Calculated properties

the reaction Ru(PhEt)(chd)* → Ru(cyclo[CH2CHCHCHCHCH])(PhEt)* + H* on Ru(0001) (PhEt: ethylbenzene, chd: 1,3-cyclohexadiene) was studied in harmonic transition-state theory on r²SCAN+rVV10//rev-vdW-DF2 (remark: the same calculation in rev-vdW-DF2 missed its lab check on barriers; an adsorbate's ring lies on the surface, and has nearly left its metal), where its log10 of the backward rate constant in s⁻¹ (300 °C, per site at unit coverages) equals -20.9.